First-principles data

| Formula | Symmetry | Case | Theory | Remark | Result |
|---|---|---|---|---|---|
| NbCu₂ | I4/mmm, #139 | - | HSE06 hybrid DFT | without LO-TO splitting | maximum zone-center phonon frequency (no LO-TO splitting) 214 cm-1 |
| γ-MoC | P-6m2 | -2% biaxial strain in the (0001) plane | DFT (PBEsol) | without LO-TO splitting | maximum zone-center phonon frequency (no LO-TO splitting) 637 cm-1 |
| ordered Sc₀.₆Al₀.₄N | R-3m, #166 | - | PET-OMAD-S (machine-learned potential) | - | volume per atom 10.0 Å3/atom |
| ordered BeTe₀.₇₅Se₀.₂₅ | Amm2, #38 | - | DFT (PBEsol) | - | frequency of the lowest Γ-point optical mode (negative values denote imaginary frequencies) 24.44 cm-1 |
| HfNb₃V₂N₆ | P3m1, #156 | - | HSE06 hybrid DFT | - | density of states within about 0.4 eV of the Fermi energy 0.198 states/eV per atom |
| Ta2Ti2GeSi | P4mm | +0.75% shear strain between [110] and [001] | PET-OMAD-S (machine-learned potential) | - | frequency of the lowest Γ-point optical mode (negative values denote imaginary frequencies) 72.62 cm-1 |
| LaCoPtAs2 | I-4m2 | - | DFT (PBEsol) | - | total magnetic moment per atom 0.27 μB/atom |
| ordered Mg₀.₅Zn₀.₅Te | Pmc2₁, #26 | biaxially strained by -2.4% in the (100) plane | r2SCAN meta-GGA | - | frequency of the lowest Γ-point optical mode (negative values denote imaginary frequencies) 38.41 cm-1; average high-frequency dielectric constant 6.197; zero-frequency electronic refractive index (directional average) 2.489 |
| InAl3N3As | Pm | - | r2SCAN meta-GGA | - | formation energy per atom -0.85 eV per atom |
| Hf₂TiMoN₄ | P2/m, #10 | - | HSE03 | - | calculated Eg 0.00 eV |
| ordered In₀.₅Ga₀.₅SbO₄ | P-1, #2 | - | MACE-MPA-0 (machine-learned potential) | - | G_VRH 83.46 GPa; E_Hill 214.4 GPa; max. Γ phonon freq. (computed cell) 749.7 cm-1; VRH Poisson's ratio 0.285; longitudinal sound velocity vl (polycrystalline) 6.558 km s⁻¹; S-wave velocity of the polycrystalline material 3.599 km s⁻¹ |
| chalcopyrite AgAlS₂ | I-42d, #122 | - | PET-OMat-S (machine-learned potential) | - | frequency of the lowest Γ-point optical mode (negative values denote imaginary frequencies) 35.30 cm-1 |